Simulation summary

rhombohedral Sn2Ge4Te7 (R-3m), Si_Ge defect (site 2 of 2), substitution level 1/16 | MACE-MPA-0 (machine-learned potential) (remark: doubtful: it includes the strain energy of another functional's geometry) | substitution energy 0.6 eV
tetragonal Mg2Pt9Sb (P4/mmm), Li_Mg defect, substitution level 1/8 | r²SCAN+SOC (remark: doubtful: it includes the strain energy of another functional's geometry) | substitution energy 0.9 eV